Pb2CdS2Se (space group P-3m1) was studied in DFT-PBEsol, where its lattice constant a equals 4.103 Å, its lattice constant c equals 10.05 Å, its density equals 7.593 g/cm³ and its mean distance to the nearest neighbour equals 2.863 Å. Within DFT-PBE, YAl3O6 (space group C2/m, monoclinic) (biaxially strained by -2.4% in the (001) plane) (remark: doubtful) is found to have a hole mass (harmonic mean over directions) of 1.204 m_e.